DFT results

| Formula | System | Theory | Remark | Ea,fwd [eV] | Activation energy for the reverse reaction, Ea,r [eV] | EFS − EIS [eV] |
|---|---|---|---|---|---|---|
| a regular Si-N bond near the interface of nitrided SiO2 on Si0.75Ge0.25(110) strained to Si | 0.2 Å into the amorphous SiO2 from interface 1, total charge 0, reaction: Si-N + H2 → Si-H + H-N | r²SCAN+rVV10 | one path at one site in one model; may include a change elsewhere in the stack; not checked against measurements | 1.02 | 1.83 | -0.81 |